Simulation summary

Na3OCl [Pm-3m], neutral Li interstitial, 35-atom cell, from the pure elements by BLYP (remark: doubtful: it includes the strain energy of another functional's geometry) → E_form 2.10 eV
HfMoN2 [P3], neutral Mo-on-Hf antisite (6-fold site), 36-atom cell, from the pure elements by PET-OMat-S (machine-learned potential) → E_form 3.16 eV
monoclinic SnGe3Si2N8 [Pm], neutral N vacancy defect (site 2 of 8), 28-atom supercell, elemental reference states by MACE-MPA-0 (machine-learned potential) → E_form 1.39 eV
orthorhombic GeSi5 [Imm2], neutral Si vacancy defect (next to 4 Si), in the silicon-rich limit, using a cell of 30 atoms by SevenNet-0 (machine-learned potential) → E_form 2.25 eV
rhombohedral GST-124 [R-3m], neutral antisite Ge on the Sb sublattice, 28-atom supercell, elemental reference states by rSCAN (remark: doubtful: it includes the strain energy of another functional's geometry) → E_form -0.02 eV
rhombohedral Sc2InGaO6 [R3], neutral Ga interstitial, 40-atom supercell, elemental reference states by MACE-MPA-0+D3(BJ) (machine-learned potential) → E_form 3.37 eV
CuAu-ordered Ga2PAs [P-4m2], neutral As vacancy, 32-atom cell, from the pure elements by PET-OMat-S (machine-learned potential) → E_form 2.92 eV
monoclinic TiSiN2O [Cc], neutral O vacancy defect, 40-atom supercell, elemental reference states by PBEsol → E_form 5.61 eV
orthorhombic Ge3Si5 [Amm2], neutral Cu interstitial defect, +1% equibiaxial strain in (100) ∥ cubic {110}, supercell size: 32 atoms, μ at the Ge-rich limit by LDA (remark: doubtful: it includes the strain energy of another functional's geometry) → E_form 1.45 eV
tetragonal YNi2Ge2 [I4/mmm], neutral Y vacancy defect, 25-atom supercell, elemental reference states by MACE-MPA-0 (machine-learned potential) → E_form 3.88 eV
rhombohedral Hf3TiC4 [R-3m], neutral Hf vacancy defect (site 2 of 2), 32-atom supercell, elemental reference states by PBE (remark: doubtful: it includes the strain energy of another functional's geometry) → E_form 9.76 eV
Ge4S2SeTe, neutral antisite Ge on the Te sublattice in a sheet, 32-atom supercell, elemental reference states by WC (remark: doubtful: it includes the strain energy of another functional's geometry) → E_form 1.68 eV